Crystal  Space group  Theory  Incompressibility [GPa]
La3Si2  P4/mbm  r2SCAN+rVV10  60
Sr2(O2)F2  C2/m, #12  r2SCAN+rVV10  82
Sm2Te3  Pnma, #62  r2SCAN+rVV10  57
CsMo3Cl7  P-31c, #163  r2SCAN+U+rVV10  17
V2TcOs  Fm-3m, #225  DFT (r2SCAN)  284
ScHf3N  Pmn21  DFT (r2SCAN)  120
CaAl2O4  P2_1/m, #11  r2SCAN+rVV10  173
Ba2ZnGe2OS6  P-42_1m, #113  r2SCAN+rVV10  48